PBEsol (partly with r²SCAN force constants) + T-matrix gives Si_Zn in zinc blende ZnTe (uncharged defect, silicon relaxed away from the ideal site, effectively an interstitial with an adjacent vacancy) (remark: not checked against measurements) a lowest resonance frequency in phonon scattering from the phase shifts, including broad resonances of 2.3 THz.
DFT (PBEsol) gives polar orthorhombic Hf0.5Zr0.5O2 (space group 29) with cation-site Ba at 3.12% and compensating O vacancies on 1.56% of the O sublattice (polar-phase (111) in-plane lattice, ε∥ = +1%, this phase in its lowest-energy epitaxial orientation, single quasirandom Zr16Hf15BaO63 supercell) (remark: not checked against measurements) a calculated E_gap (counting any defect levels) of 3.78 eV.
DFT (r2SCAN) predicts that a nearest-neighbor N_O–Sn_Ga pair in InGaZnO4 (#10) (ordered cation arrangement, O site bonded to 2 Ga and 2 Zn at 2.03 Å on average, net magnetization 1 μB (q = +3), 0 μB (q = +2)) (remark: one charge is never the lowest (negative U); the pair isn't bound at some charges; one charge would lose its carrier to a band; such values missed their lab check) has an effective phonon energy ħΩ in charge state +3, along the +3/+2 configuration coordinate of 28 meV, a Franck–Condon energy EFC in final charge state +2, from the ground-state geometry of initial charge state +3 of 1.19 eV, a Huang–Rhys factor for lattice relaxation after the charge-state change +3 → +2, evaluated in charge state +2 of 33, an effective phonon energy ħΩ in charge state +2, along the +3/+2 configuration coordinate of 32 meV and a 0 K emission peak width (FWHM) for capture of a CBM electron by the +3 charge state of 0.52 eV.
r²SCAN on HSE06 geometries gives Pt on Ti's site in rutile TiO2 (P42/mnm) (charge +1, spin 1/2, about C1 symmetry, nucleus: O with 3 Ti at 1.93 to 1.99 Å, 2.76 Å from the atom with the most spin, mean of 2 alike) (remark: in a test radical the isotropic part was over 25% off the all-electron value) a ¹⁷O Fermi contact term of -3.70 MHz and an anisotropic ¹⁷O hyperfine coupling constant b (A∥ = a + 2b) of -3.21 MHz.
hybrid DFT (HSE06) predicts that Al on Zr's site next to F on O's site in HfZrO4 (Pc) (polar orthorhombic phase, Hf and Zr in alternate (001) planes, charge -1, spin 1/2, on the O site with 1 Hf and 2 Zr at a mean 2.11 Å, about C1 symmetry, nucleus: Hf with 7 O at 2.06 to 2.28 Å, 3.57 Å from the atom with the most spin) has a site spin magnetisation (Voronoi-cell integration) of 0.004 electrons and an atomic d spin population ρd (PAW sphere) of 0.003 electrons.
rev-vdW-DF2 predicts that the reaction Ru(chd)(CO)2* → Ru(CO)2* + chd* on Al/Ru-terminated RuAl(110) (chd: 1,3-cyclohexadiene) (remark: this method puts whole depositions too far uphill) has a ΔE of reaction with adsorbates at infinite separation of 0.00 eV.
r²SCAN+rVV10 gives a gain peak (mostly the symmetric C-H stretch of CH3 bonded to N) in the infrared difference spectrum (after less before, reacting groups only, field normal to the surface, 20 cm-1 line width) of the step O-SiMe3* + ZrCp(NMe2)3 → O-Zr(C5H5)(NMe2)2* + SiMe3(NMe2) (earlier: SiMe3(NMe2) binds at O-H and loses NMe2 as HNMe2) on hydroxylated α-cristobalite SiO2(101) (single silanols, 4.9 OH/nm²) (1.6 nm² per periodic cell) (remark: such values missed their lab check in r2SCAN+rVV10; the product may have lower forms) a harmonic normal-mode frequency of 2951 cm^-1.
r²SCAN+rVV10 predicts that one H2 molecule in a-Hf2Si2O5N2 (at one cell's bottleneck, in a ring of 3 Hf, 2 Si, 2 N and 3 O atoms, centred 1.61 Å from the nearest atom of the undisturbed glass, closest contact H to O 1.75 Å, at the transition state) (remark: a learned potential made the glass) has a highest harmonic eigenfrequency of the guest with the glass immobilised of 4080 cm^-1, a harmonic vibrational frequency of the guest's 2nd highest mode with the glass atoms frozen of 910 cm^-1, a 3rd highest harmonic frequency of the guest (host atoms fixed) of 840 cm^-1, a rigid-host harmonic frequency ω of guest mode 4 (in descending order of frequency) of 540 cm^-1 and a rigid-host harmonic frequency ω of guest mode 5 (in descending order of frequency) of 460 cm^-1.